| Formula | Case | Method | Ta–N(leaving group) Wiberg bond index | Partial charge on the central Ta from IAO population analysis [e] | IAO charge on the leaving N [e] |
|---|---|---|---|---|---|
| third transition state in the aqueous cleavage of the Ta-N bond of TaO(OH)2-NHTaO(OH)2 (a cluster model of the oxidised surface of a nitride of Ta) by HO2⁻ (keeping its O-O bond) | 3 further explicit waters, etchant at 1 mol/L, a path on which the metal first binds the new group; at this point: H transfer | ωB97M-V/SMD//B3LYP-D4 | 0.46 | 1.94 | -0.97 |